Computed values

## Σ5(310) grain boundary in Mo with O at interstitial site 1, C at interstitial site 3 and substitutional C at the tight site
LDA (Quantum ESPRESSO, on a learned potential's structure) results
segregation energy per defect: -1.74 eV

## H3C–GeH3 bond insertion by C(OH)(CH3)
r2SCAN (PySCF) results
insertion barrier: 51.39 kJ/mol
reaction energy: -234.52 kJ/mol
singlet-triplet gap of the attacker: 83.94 kJ/mol

## In for Si in plane 2 (site 1, with 4 Si as neighbours) at a contact of amorphous Mo0.33Si0.67 on Si, sample 1
r2SCAN (VASP, relaxed) results
segregation energy from the bulk: -0.696 eV
shift of the electron barrier: 0.208 eV
volume added by the dopant: 7.15 Å³

## Ga hopping along Si⁰-Si³⁺-O at a Si(110)/SiO2 interface, model A (entry 1: Si-Si 2.33 Å, Si-O-Si 125°) at -1.2% strain
PET-MAD (a learned potential) results
energy change in the hop: 0.526 eV
migration barrier: 1.26 eV

## Ga for Si in plane 2 (site 3, with 4 Si as neighbours) at a contact of amorphous Zr0.50Si0.50 on Si, sample 1
r2SCAN (VASP, relaxed) results
segregation energy from the bulk: -0.511 eV
shift of the electron barrier: 0.259 eV
volume added by the dopant: -0.987 Å³

## atomic oxygen on the Ru(0001) surface following a 1000 L O2 exposure at 250 K
kinetic Monte Carlo on PET-MAD (a learned potential) results
oxygen coverage: 0.91 ML

## a-Ti0.50Si0.50/Si (contact sample 26, dopant: Ga_Si, plane 3, site 1, NN: 4 Si)
r2SCAN (our DFT code, on VASP's structure) results
segregation energy from the bulk: -1.18 eV
shift of the electron barrier: 0.229 eV

## Sn for Si in the film (site 7, with 7 Ti and 3 Si as neighbours) at a contact of amorphous Ti0.62Si0.38 on Si, sample 2
r2SCAN (VASP, relaxed, spin orbit: False) results
segregation energy from the bulk: 0.989 eV
shift of the electron barrier: 0.00216 eV
volume added by the dopant: 15.3 Å³